Computed values

Compound	Space group	Case	Functional	Result
Si₂Sb₂Te₃Se₃	P1	-	DFT-r2SCAN	harmonic mean of the directional hole effective masses 0.719 mₑ
Ca3CdO4	Pmmm	-1% biaxial strain in the (001) plane	DD-r2SCANH	calculated min. direct gap 5.459 eV
VZn₃	Cmcm	-	SevenNet-0 (machine-learned potential)	structural energy difference relative to the Pm3̄m form 22.06 meV atom⁻¹
Li₃TaS₃Te	R3m	-	DFT (LDA)	Debye temperature derived from elastic moduli 135.3 K
ordered Hf₀.₅Zr₀.₅O₂	P2₁/c	-	DFT-HSE06	calculated VBM–CBM gap 5.35 eV
NdIrSi3	I4mm	on the lattice of NdCoSi3	SevenNet-0 (machine-learned potential)	minimum optical phonon frequency ω_min at the Γ point (imaginary modes negative) 74.32 1/cm
Pd3Pt3Cu2	Immm	-	DFT-r2SCAN	mean density of states in a window of roughly ±0.4 eV centred on EF 1.163 states/eV per atom; highest Γ-point phonon frequency of the simulation cell 231.2 1/cm; energy relative to the composition-weighted average of Pt₃Cu and Pd₃Cu in their P4/mmm forms -19.84 meV atom⁻¹
SrPdGa3	I4mm	-	AM05	volume 20.1 A^3/atom
RuAgBi₂O₆	R3	-	DFT-r2SCAN	net magnetization 0.30 μB/atom
SrIn₂P₂	R3̄m	-	DFT-HSE06	calculated VBM–CBM gap 0.88 eV
Ga₂S₂Te	Cc	+1.5% uniaxial strain along [100]	DFT-PBEsol	calculated VBM–CBM gap 1.63 eV
TaNi	P4/nmm	-0.75% biaxial strain in the (001) plane	PET-MAD-S 1.6 (machine-learned potential)	E(ε) − E(0) 2.023 meV atom⁻¹; average in-plane normal stress (+ tensile, − compressive) -3.004 GPa
NbZn₂Ga	P4/mmm	-2.25% uniaxial strain along [100], other dimensions held	DFT-r2SCAN	mean density of states in a window of roughly ±0.2 eV centred on EF 0.194 states/eV per atom; average vF 8.097 10⁵ m/s; E(ε) − E(0) 6.327 meV atom⁻¹; axial stress under uniaxial loading (tensile positive) -6.006 GPa
NiAlGe	F4̄3m	at 8 GPa	r2SCAN+SOC	volume 13.8 A^3/atom
BaCaGe₂O₆	Fm3̄m	on the lattice of BaSrGe2O6	DFT-HSE06	calculated VBM–CBM gap 1.49 eV
ScPtPd2	P4/mmm	-	AM05	formation energy from the elements -0.91 eV per atom